rutile vanadium(IV) oxide (P42/mnm, No. 136), (100) slab, 4.5 Å thick film | PET-OMat-S (machine-learned potential) | E_surf 1.00 J/m²
Nb5TaN6 (P-62m, No. 189) | DFT-PBE | a-axis lattice constant 5.126 Å | c-axis length 5.771 Å | mass density 9.225 g/cc | average nearest-neighbor distance 2.230 Å | minimum interatomic distance 2.224 Å
ordered In0.6Al0.2Ga0.2As (Cm, No. 8), (010) slab, 8.4 Å thick film | DFT-PBEsol | average nearest-neighbor distance 2.500 Å | slab thickness between the outermost nuclei 6.870 Å | minimum interatomic distance 2.428 Å
Sb2SSeTe, neutral v_Se in a sheet, 35-atom simulation cell | DFT-PBEsol | computed largest eigenvalue gap in the neighborhood of the Fermi level 0.450 eV | computed highest occupied to lowest unoccupied eigenvalue gap 0.157 eV
Rb4CaCd3Cl12 (Im-3m) | DFT (LDA) | mean atomic volume 26.9 Å^3/atom
PdRuSi4 (R-3m, No. 166), (11-20) slab, 4.0 Å thick film | MACE-MPA-0 (machine-learned potential) | E_surf 1.12 J/m²
Mg3PSb (Cmme, No. 67) | DFT-PBEsol | mass density 3.084 g/cc | average nearest-neighbor distance 2.623 Å | a-axis lattice constant 8.142 Å | b lattice parameter 9.533 Å | c-axis length 6.261 Å | mean separation ⟨d⟩ between antimony and its 6 closest neighbors 2.895 Å
ordered AlP0.5As0.5 (R3m, No. 160), (11-20) slab, 7.9 Å thick film | DFT (r2SCAN) | computed electronic band gap 1.55 eV
Au4Cr (I4/m, No. 87), (110) slab, 13.9 Å thick film | DFT-PBE | E_surf 0.99 J/m²
Zn2CdS3 (P3m1, No. 156), neutral v_Zn (site 2 of 4), 36-atom simulation cell | DFT (r2SCAN) | computed largest eigenvalue gap in the neighborhood of the Fermi level 1.836 eV | computed highest occupied to lowest unoccupied eigenvalue gap 0.000 eV
SnGeN2 (Ima2), (010) surface, 7.8 Å film | DFT-PBE | EA 3.46 eV
tetragonal zirconium oxide, Y_Zr, on 1 of 8 sublattice sites | DFT-PBE | a-axis lattice constant 3.662 Å | c-axis length 5.270 Å | average distance from the impurity site to the 4 nearest atoms 2.281 Å | change in average atomic volume 1.954 %
cubic Laves phase V2Zr, Mo_Zr, on 1 of 8 sublattice sites | DFT-PBEsol | substitution energy E_sub -0.12 eV
VHfS4 (P2/m, No. 10) | PBE+D3(BJ) | mean atomic volume 18.9 Å^3/atom
Hf8S11ClSe4 (P3m1, No. 156) | rVV10 (remark: doubtful) | maximum local spin moment 0.052 μB
GeBi2Te4, neutral Te_Bi in a sheet, 28-atom simulation cell, biaxially strained in-plane by +1% | DFT-PBEsol | vacuum work function 4.41 eV